The (010) surface of CaBi$_2$O$_4$ in No. 43 (11.9 Å film) was studied in SOGGA, where its EA equals 1.9 eV.
The (11$\bar{2}$0) surface of CsRbO in No. 160 (8.2 Å film) was studied in r2SCAN, where its EA equals 1.0 eV.
Within BEEF-vdW, the (11$\bar{2}$0) surface of Ba$_2$AuO$_2$I in No. 166 (6.5 Å film) is found to have an EA of 2.4 eV.
Within PBEsol, the (110) surface of ScSeS in P-1 (11.5 Å film) is found to have an EA of 4.6 eV.
Within LDA, the (110) surface of ZrNbO$_4$ in No. 109 (9.6 Å film) is found to have an EA of 4.3 eV.
Within r²SCAN+SOC, the (001) surface of Pb$_3$S$_2$I$_2$ in No. 12 (16.2 Å film) is found to have an EA of 4.3 eV.
The (11-20) surface of CsLaSTe in R3m (6.7 Å film) was studied in optB88-vdW, where its EA equals 2.5 eV.
A neutral missing Sn atom (v$_{\mathrm{Sn}}$) in a sheet of PdSnSe$_4$ (36-atom cell) was studied in PBEsol, where its EA equals 5.0 eV.
A sheet of ZrSeTe in P63mc (1 layer) was studied in r²SCAN+D3(BJ), where its EA equals 4.9 eV.
The (010) surface of CuVO3 in Cm (11.0 Å film) was studied in HSE06, where its EA equals 4.6 eV.
The (001) surface of CsTlF$_2$ in No. 12 (10.8 Å film) was studied in r2SCAN, where its EA equals 1.5 eV.
The (110) surface of ordered Sn$_{0.75}$Ge$_{0.25}$Se in No. 13 (10.5 Å film) was studied in rMS-RPBEl, where its EA equals 3.5 eV.
A 2D slab of Ge$_3$S$_2$I$_2$ in No. 12 (1 layer) was studied in GAM, where its EA equals 3.7 eV.
Within r2SCAN, the (100) surface of BaI$_4$ in No. 2 (23.0 Å film) is found to have an EA of 4.4 eV.
Within r2SCAN, the (001) surface of ordered Ge$_{0.25}$Si$_{0.75}$ in No. 59 (21.9 Å film, hydrogen-capped) is found to have an EA of 3.8 eV.
Within MS1, a sheet of CaSb2F12 in P-1 (2 layers) is found to have an EA of 5.4 eV.
The (100) surface of BaCaSi in No. 62 (16.9 Å film) was studied in r2SCAN, where its EA equals 3.6 eV.
Within WC, the (11$\bar{2}$0) surface of Mg$_2$Cd$_3$S$_3$Te$_2$ in No. 160 (8.5 Å film) is found to have an EA of 3.7 eV.
The (010) surface of Fe$_2$Nb$_2$O$_7$ in No. 12 (12.1 Å film) was studied in r2SCAN, where its EA equals 4.1 eV.
Within PBEsol, the (010) surface of YMoN$_3$ in No. 11 (7.3 Å film) is found to have an EA of 3.1 eV.
The (11$\bar{2}$0) surface of ordered Hg$_{0.5}$Zn$_{0.5}$O in No. 166 (4.8 Å film) was studied in HSE06, where its EA equals 3.6 eV.
A 2D slab of GeO was studied in HSE06, where its EA equals 2.6 eV.
The (010) surface of InGaAlP$_3$ in No. 9 (5.9 Å film) was studied in r2SCAN, where its EA equals 4.5 eV.
The (11-20) surface of Ca2LuSbO6 in R-3 (11.4 Å film) was studied in optPBE-vdW, where its EA equals 3.5 eV.
Within PBEsol, the (010) surface of GeSiN$_2$O in No. 9 (8.5 Å film) is found to have an EA of 4.4 eV.
The (100) surface of Ge$_3$Si$_2$C in No. 119 (5.5 Å film, hydrogen-capped) was studied in LDA, where its EA equals 3.8 eV.
A neutral missing In atom (v$_{\mathrm{In}}$) in a sheet of InNbO$_3$ (30-atom cell) was studied in r2SCAN (remark: doubtful), where its EA equals 4.7 eV.
Within PBEsol+D3(BJ), the (001) surface of BeP$_2$ in No. 14 (10.3 Å film) is found to have an EA of 4.9 eV.
The (100) surface of Bi$_2$O$_2$Se in No. 15 (4.1 Å film) was studied in r²SCAN+D4, where its EA equals 2.6 eV.
The (100) surface of Ca2CdSbBi in Cmc21 (4.7 Å film) was studied in HSE06, where its EA equals 3.5 eV.
A (100)-oriented film of AgZn$_2$GaS$_4$ (about 11 Å thick ({110} on the underlying tetragonal axes)) was studied in PBEsol, where its EA equals 4.7 eV.
Within r2SCAN, the (11$\bar{2}$0) surface of 15R-ZnS (3.8 Å film) is found to have an EA of 2.9 eV. In experiments on ZnS (zincblende, F-43m), the electron affinity is 3.9 eV.